compound & symmetry & system & method & remark & result \\
\hline
ZnInAlTe4 & I-4 & temperature: 300 & HSE06 & - & lattice thermal conductivity in its best direction at 300 K by the Boltzmann equation in HSE06 5.51 W/(m K); mean lattice thermal conductivity with one isotope of each element at 300 K by the Boltzmann equation in HSE06 4.91 W/(m K); share of the heat-carrying phonons' scattering that is by four-phonon collisions at 300 K by the Boltzmann equation in HSE06 9.6 %; free path beyond which half of the heat is carried at 300 K by the Boltzmann equation in HSE06 113.4 nm; lattice thermal conductivity along a at 300 K by the Boltzmann equation in HSE06 4.49 W/(m K); lattice thermal conductivity along b at 300 K by the Boltzmann equation in HSE06 4.49 W/(m K) \\
Mg$_{2}$OS & Pmmn & - & HSE06 & - & lattice thermal conductivity in its best direction at 300 K by the Boltzmann equation in HSE06 11.13 W/(m K) \\
AlFeO$_{3}$ & R-3 & temperature: 300 & HSE06 & without scattering by spins & lattice thermal conductivity in its best direction at 300 K by the Boltzmann equation in HSE06 15.75 W/(m K); mean lattice thermal conductivity with one isotope of each element at 300 K by the Boltzmann equation in HSE06 15.71 W/(m K); lattice thermal conductivity along a at 300 K by the Boltzmann equation in HSE06 15.62 W/(m K); lattice thermal conductivity along b at 300 K by the Boltzmann equation in HSE06 15.62 W/(m K); lattice thermal conductivity along c at 300 K by the Boltzmann equation in HSE06 15.75 W/(m K) \\
In$_{2}$O$_{3}$ (indium oxide) & Pbcn & - & HSE06 & - & lattice thermal conductivity in its best direction at 300 K by the Boltzmann equation in HSE06 10.89 W/(m K); rise in the lattice thermal conductivity in HSE06 at 300 K with one isotope of each element 0.18 % \\
Cd$_{4}$HgS$_{5}$ & R3m & - & HSE06 & - & lattice thermal conductivity in its best direction at 300 K by the Boltzmann equation in HSE06 5.12 W/(m K) \\
MgAlO$_{4}$B & Pnma & - & HSE06 & - & lattice thermal conductivity in its best direction at 300 K by the Boltzmann equation in HSE06 14.48 W/(m K) \\
ZnMg$_{3}$Te$_{4}$ & P-43m & - & HSE06 & - & lattice thermal conductivity in its best direction at 300 K by the Boltzmann equation in HSE06 11.39 W/(m K) \\
Zn3BeS4 & I-42m & - & HSE06 & - & lattice thermal conductivity in its best direction at 300 K by the Boltzmann equation in HSE06 19.73 W/(m K) \\